When neutral oxygen at an interstitial site in tetragonal Al₂Mo (P4/mmm, no. 123) (36-atom cell, Al-rich growth conditions) is calculated with r2SCAN meta-GGA, the defect formation energy is -3.24 eV. We ran PET-MAD-S 1.6+D3(BJ) (machine-learned potential) on an isolated sheet of monoclinic ZnMgI₄ (P2/m, no. 10) (1 layer thick) and found that its cleavage energy E_cl is 0.22 J m⁻². When orthorhombic GeSiO₄ (C222₁, no. 20) is calculated with r2SCAN meta-GGA, the static ε_r is 4.6. When the (101̄0) trigonal Sn₂CuCo surface (P3̄m1, no. 164) (13.8 Å thin film) is calculated with DFT (PBE) (remark: doubtful: it includes the strain energy of another functional's geometry), the surface energy per unit area is 1.03 J m⁻². When an oxygen-for-nitrogen substitution (next to 2 Al, 1 In and 3 Sc) in monoclinic InAlSc₄N₆ (C2/m, no. 12) (16.7% O doping) is calculated with DFT (PBE), the a-axis lattice constant is 16.37 angstrom, the b-axis length is 3.192 angstrom, the c-axis length is 5.487 angstrom, the avg. dopant–NN distance (6 neighbors) is 2.318 angstrom and the relative change in mean atomic volume is 0.690 %. We ran DFT-LDA on a (110) film of InAs (about 9 Å thick) and found that its computed band-gap energy is 0.74 eV. When the (110) surface of Co2FeSi (Fm-3m) (6.0 Å film) is calculated with DFT (PBE), the average nearest-neighbor distance is 2.386 angstrom, the separation of the film's two opposite outermost atomic planes is 4.078 angstrom and the minimum atomic pair distance r_min is 2.338 angstrom. When a neutral Pd vacancy in PtPdGeSi (Pmn21) (32-atom cell, from the pure elements) is calculated with DFT (PBEsol), the defect formation energy is 1.53 eV. We ran HSE06 hybrid DFT on MgZn7O8 (Pm) and found that its computed widest DOS gap near the Fermi level E_F is 2.675 eV and its computed occupied-unoccupied gap is 2.675 eV. When the (110) full-Heusler SnMnNi₂ surface (6.3 Å thin film) is calculated with DFT (PBEsol), the surface energy per unit area is 1.51 J m⁻². We ran DFT (PBE) on the (11-20) surface of SnSiC2 (P63mc) (6.7 Å film) and found that its ionization potential is 5.02 eV. When the (010) alpha-V₂O₅ surface (Pmmn, no. 59) (5.8 Å thin film) is calculated with HSE06 hybrid DFT, the conduction band minimum below the vacuum level is 4.80 eV. Experiment gives V2O5 (Pmmn) an electron affinity of 6.46 eV. We ran DFT (PBE) on PtCu3 (Pm-3m) and found that its electronic DOS in a window of about ±0.4 eV centered on the Fermi energy is 0.425 states/eV per atom. When an aluminum-for-germanium substitution (next to 3 C) in rhombohedral Ge₃C (R3m, no. 160) (1 in every 21 substituted) is calculated with DFT-LDA, the electronic DOS in a window of about ±0.4 eV centered on the Fermi energy is 0.135 states/eV per atom. We ran HSEsol on the (110) chalcopyrite TlCuSe₂ surface (6.2 Å thin film) and found that its computed band-gap energy is 0.89 eV. When Si5C3Ge2 (Cm) is calculated with r2SCAN meta-GGA, the electronic DOS in a window of about ±0.4 eV centered on the Fermi energy is 0.115 states/eV per atom.